First-principles data

* Ca5Hg3 [I4/mcm]: r2SCAN net magnetization 0.0 Bohr magnetons per atom
* Cmc21 Sr2Nb2O7(010) on P42/mnm SnO2(110), fit 2: r2SCAN+rVV10 ideal work of separation (W_sep) 0.627 J/m^2, shortest interatomic distance across the interface 2.13 Å, interface dipole Δ -0.763 eV
* InGaAs2(110) contacted by CoSi2: r2SCAN with HSE06 band edges (remark: this method failed a lab check: a barrier's change between two contacts on one III–V crystal; this method failed a lab check: a barrier's change between two nitrides or other such compounds on Si or Ge) Schottky barrier to the conduction band -0.0762 eV, Schottky barrier to the valence band 0.595 eV
* I-4 Ni3P(110) on I-42m Cu2HgGeS4(110): r2SCAN+rVV10 with HSE06 band edges (remark: this method failed a lab check: a barrier's change between two metals on one substrate) Schottky barrier to the conduction band 0.576 eV, Schottky barrier to the valence band 0.507 eV
* CsCl-type calcium oxide: r2SCAN+rVV10 formation energy per atom -2.8 eV per atom; vs expt.: CaO (Fm-3m): formation enthalpy = -635.09 kJ/mol
* RuSb2(010) on a MoSe2(0001) substrate: r2SCAN+rVV10 ideal work of separation (W_sep) 0.350 J/m^2, shortest interatomic distance across the interface 3.52 Å, interface dipole Δ -0.0449 eV
* I-42d SiO2(100) on Pnnm InS(010): r2SCAN+rVV10 with HSE06 band edges valence band offset (SiO2 relative to InS) -3.35 eV, conduction band offset (SiO2 relative to InS) 2.59 eV
* SrCaGe(100) on a CdCl2(0001) substrate: r2SCAN+rVV10 ideal work of separation (W_sep) 0.376 J/m^2, shortest interatomic distance across the interface 2.97 Å, interface dipole Δ -1.63 eV